{"compound": "reaction of Ru(PF3)5 gas with 5 (CH3)2NNH2 gas to form solid ruthenium, 10 HCN(g), 5 PH3(g) and 15 HF(g)", "method": "r2SCAN+rVV10//rev-vdW-DF2", "remark": "this method missed its lab check, putting depositions too far uphill", "reaction Gibbs energy at 400 °C with all gaseous species at partial pressures of 1 bar [eV]": -0.19}
{"compound": "Nb4N3", "space_group": "I4/mmm", "system": "dissolved Ir, rich limits set by the pure elements or spontaneous vacancies, ignoring other compounds", "method": "RPBE on r2SCAN geometries", "remark": "the same calculation in r2SCAN missed its lab check; this route is in doubt", "activation energy for Nb-vacancy-mediated diffusion at equilibrium under Nb-rich conditions, referenced to the most stable site [eV]": 4.28, "equilibrium Ea for Nb-vacancy-assisted diffusion from the ground-state site, N-rich [eV]": 2.91}
{"compound": "Ir(C2H4)Cp adsorbed on Ir(100)", "method": "rev-vdW-DF2", "remark": "this method missed its lab check; an adsorbate's ring lies on the surface, and has nearly left its metal", "formation energy relative to Ir(s), CH4(g) and H2(g) [eV]": 4.85}
{"compound": "CH3OH coadsorbed with acac on Mo(110) (acac preadsorbed at 2.3 nm⁻²)", "system": "1.75 nm² cell, acac: acetylacetonate", "method": "optB88-vdW//rev-vdW-DF2", "remark": "the same calculation in rev-vdW-DF2 missed its lab check on clean surfaces; the layer has a lower arrangement that the search missed", "adsorption energy, with more negative values meaning stronger binding [eV]": -0.82}